Calculated properties

- VH4 in C2/c, monoclinic, constrained to the SnH4 lattice: LDA net magnetic moment μ 0.20 μB per atom
- Pt3Co3Ni4 in P3m1, trigonal, constrained to the Fe3Co3Ni4 lattice: GGA-PBEsol net magnetic moment μ 0.81 μB per atom
- Co3GaAl2In in C2/m, monoclinic: LDA net magnetic moment μ 0.08 μB per atom
- Tl2MoBr5I in I4mm, tetragonal: HSE net magnetic moment μ 0.22 μB per atom
- Mn4AuC2As in P-6m2, hexagonal: vdW-DF-cx net magnetic moment μ 1.02 μB per atom
- MnFeCo3Ni2Pd in C2/m: HSE net magnetic moment μ 1.88 μB per atom
- Zr2Nb3CrN6 in P3m1, spins ferromagnetic: LDA net magnetic moment μ 0.16 μB per atom
- Sc3Co2Zn in P4/mmm, tetragonal: GGA-PBEsol net magnetic moment μ 0.05 μB per atom